Calculated properties

With rev-vdW-DF2 on r²SCAN+rVV10 geometries, we obtain for a lone Pd atom on free-standing trigonal-prismatic (1H) monolayer MoS₂ with two O replacing the stacked S pair of one column (remark: the same calculation in r2SCAN+rVV10 missed its lab check; a site away from the opening is lower) an Eb at the lowest-energy site, relative to the free atom (positive = bound) of 2.08 eV and a most favorable site energy, adatom on the perfect sheet as reference of 0.26 eV.
With rev-vdW-DF2 on r²SCAN+rVV10 geometries, we obtain for single iron adatom on suspended monolayer WSe₂ (1H polytype) without defects (remark: the same calculation in r2SCAN+rVV10 missed its lab check) an Eb at the lowest-energy site, relative to the free atom (positive = bound) of 1.53 eV.
With r2SCAN meta-GGA, we obtain for the substitutional Ru-F pair (both on Cu sites) in Cu (copper) [#225] (108-site supercell, 2.90 Å apart, on lattice sites 2.53 Å apart, sharing no host neighbours) (remark: this method missed its lab check on indium's pairs in Cu and Ag) a pair binding energy (positive when binding is favorable) of -0.157 eV.
Calculations on one Nb atom on free-standing monolayer 1H-MoS2 with one S vacancy in the upper face with r²SCAN+rVV10 (remark: this method missed its lab check) yield an Eb at the lowest-energy site, relative to the free atom (positive = bound) of 5.55 eV, a penetration transition-state energy vs. free atom of -1.17 eV, an adsorption energy at the most stable site relative to bulk Nb, negative if more stable than the bulk of 1.21 eV, a transition-state energy for passing through the sheet, relative to bulk Nb of 5.60 eV, a most favorable site energy, adatom on the perfect sheet as reference of -2.90 eV and an energy difference between the penetration transition state and an adatom on the pristine sheet, positive if the transition state is higher of 1.49 eV.
Calculations on one Co atom on free-standing pristine monolayer 1T-PtSe2 with RPBE on r²SCAN+rVV10 geometries (remark: the same calculation in r2SCAN+rVV10 missed its lab check) yield an Eb at the lowest-energy site, relative to the free atom (positive = bound) of 1.83 eV and a penetration transition-state energy vs. free atom of -0.81 eV.
Calculations on single Na atom on free-standing ML 1H-WS₂ with an in-plane S divacancy, both vacancies in the top face at adjacent sites with r²SCAN+rVV10 (remark: this method missed its lab check) yield an Eb at the lowest-energy site, relative to the free atom (positive = bound) of 2.25 eV, a penetration transition-state energy vs. free atom of 5.31 eV, an adsorption energy at the most stable site relative to bulk Na, negative if more stable than the bulk of -1.12 eV, a transition-state energy for passing through the sheet, relative to bulk Na of 6.44 eV, a most favorable site energy, adatom on the perfect sheet as reference of -1.21 eV and an energy difference between the penetration transition state and an adatom on the pristine sheet, positive if the transition state is higher of 6.35 eV.
With r2SCAN meta-GGA, we obtain for the O-S pair (interstitial O and S off-centre on a vacant Al site) in Al [Fm-3m] (108-site supercell, 3.01 Å apart, sharing 2 host neighbours, O beside 4 Al, S beside 5 Al) (remark: not checked against measurements; may include binding to the vacancy beside S) a pair binding energy (positive when binding is favorable) of 0.352 eV.
Calculations on one Ir atom on free-standing monolayer 1H-MoSe2 with O in place of one Se of the upper face with RPBE on r²SCAN+rVV10 geometries (remark: the same calculation in r2SCAN+rVV10 missed its lab check) yield an Eb at the lowest-energy site, relative to the free atom (positive = bound) of 2.47 eV, a penetration transition-state energy vs. free atom of -0.82 eV, a most favorable site energy, adatom on the perfect sheet as reference of -0.28 eV and an energy difference between the penetration transition state and an adatom on the pristine sheet, positive if the transition state is higher of 1.37 eV.
With HSE06+rVV10 on r²SCAN+rVV10 geometries, we obtain for one Zn adatom on free-standing monolayer 1H-MoS₂ with one Mo replaced by Nb (remark: the same calculation in r2SCAN+rVV10 missed its lab check) an Eb at the lowest-energy site, relative to the free atom (positive = bound) of 1.07 eV, a penetration transition-state energy vs. free atom of 3.91 eV, a most favorable site energy, adatom on the perfect sheet as reference of -0.86 eV and an energy difference between the penetration transition state and an adatom on the pristine sheet, positive if the transition state is higher of 4.12 eV.
Calculations on Bi adatom on free-standing 1H-MoS₂ monolayer with a θ = 21.8° 5-7 tilt GB featuring S-S bonds with rev-vdW-DF2 on r²SCAN+rVV10 geometries (remark: the same calculation in r2SCAN+rVV10 missed its lab check) yield an Eb at the lowest-energy site, relative to the free atom (positive = bound) of 0.83 eV, a penetration transition-state energy vs. free atom of 1.48 eV, a most favorable site energy, adatom on the perfect sheet as reference of -0.43 eV and an energy difference between the penetration transition state and an adatom on the pristine sheet, positive if the transition state is higher of 1.88 eV.
With r²SCAN+rVV10, we obtain for one Sb atom on a free-standing h-BN sheet, one layer thick, with a 21.8° grain boundary built from 5-7 dislocation cores with N-N bonds (remark: this method missed its lab check) an Eb at the lowest-energy site, relative to the free atom (positive = bound) of 1.01 eV, a penetration transition-state energy vs. free atom of 3.10 eV, an adsorption energy at the most stable site relative to bulk Sb, negative if more stable than the bulk of 1.78 eV, a transition-state energy for passing through the sheet, relative to bulk Sb of 5.90 eV, a most favorable site energy, adatom on the perfect sheet as reference of -0.85 eV and an energy difference between the penetration transition state and an adatom on the pristine sheet, positive if the transition state is higher of 3.27 eV.
With HSE06+rVV10 on r²SCAN+rVV10 geometries, we obtain for one lithium atom on a free-standing, defect-free hexagonal BN monolayer (remark: the same calculation in r2SCAN+rVV10 missed its lab check) an Eb at the lowest-energy site, relative to the free atom (positive = bound) of 0.14 eV and a penetration transition-state energy vs. free atom of 6.72 eV.